r²SCAN run on Al7P5Sb2 (R3m, rhombohedral) (remark: without LO-TO splitting) finished: highest zone-center phonon frequency = 472 cm⁻¹
MACE-MPA-0 (machine-learned potential) run on Cd6SSe2Te3 (Pm, monoclinic) (remark: without LO-TO splitting) finished: highest zone-center phonon frequency = 237 cm⁻¹